Computed values

Task: estimate the HSE result for C4H10N8O6 (#2).
Answer: computed band gap 2.91 eV

Task: estimate the r²SCAN result for NbGe2 (#70).
Answer: bulk modulus 147 GPa

Task: estimate the r²SCAN result for SrCoNiGe2 (#119).
Answer: largest spin moment within a sphere 1.39 μB

Task: estimate the r²SCAN result for PbZr3O8 (#121).
Answer: mean electron mass 1.00 electron masses